Computed values

Fe on Ga's site next to Li on Ga's site in wurtzite GaN in P63mc (charge 0, spin 5/2, about C1 symmetry, nucleus: Ga with 4 N at 1.93 to 1.96 Å, 3.2 Å from the atom with the most spin) was studied in HSE06 (remark: the ground state is unsure; may be spin-contaminated; the isotropic part lacks core polarization), where its isotropic hyperfine parameter a(⁶⁹Ga) equals 19.0 MHz and its ⁶⁹Ga anisotropic hyperfine parameter b (A∥ = a + 2b) equals 1.76 MHz.
Within r2SCAN with half a core hole, an O atom (neighbours Ga at 1.96 Å (which has 5 O), Zn at 2.00 Å (4 O), In at 2.06 Å (4 O)) in amorphous In-Ga-Zn-O (In:Ga:Zn = 1:1:2) (defect-free, melt-quenched sample 8, broadened by 1 eV, energy scale aligned to the experimental peak of ZnO) (remark: not checked against measurements; a learned potential made the glass) is found to have an oxygen K-edge photoabsorption cross section at peak 1 of 3 of 0.91 Mb, a peak absorption cross section at the oxygen K edge (2nd peak out of 3) of 1.06 Mb and an O K-edge absorption cross section at the 3rd of 3 peaks of 0.50 Mb.
Within HSE06 on r2SCAN geometries, an In atom (bonded to 5 O and 1 H; to 6 O without the defect; 1.99 Å from the defect) at an O vacancy holding two H (charge +2; as one H on metal and a hydroxyl; the missing O was bonded to 2 In, 1 Ga and 1 Zn; nearest metals Zn at 2.0 Å, In at 2.2 Å, In at 2.3 Å, Ga at 2.5 Å and In at 3.4 Å) in amorphous In-Ga-Zn-O (In:Ga:Zn = 1:2:1) (remark: such values missed their lab check, which had only other elements; a learned potential made the glass) is found to have a ¹¹⁵In quadrupole coupling C_Q (eQV_zz/h) of 172 MHz.
the aqueous cleavage of the Ge-Si bond of GeH(SiH3)(OH)-SiH3 (a cluster model of SiGe) by water (helped by NH3) (3 further explicit waters, etchant at 1 mol/L, an alternative to the lowest path found, direct path with no adduct) was studied in PBE0-D3(BJ)/SMD//B3LYP-D4 (remark: this method missed its lab check; ωB97M-V's barriers for Ge and SiGe are far above those from measured etch rates), where its ΔG‡ at 25 °C (maximum rise in G from the reactants or any prior minimum) equals 118.2 kJ mol⁻¹.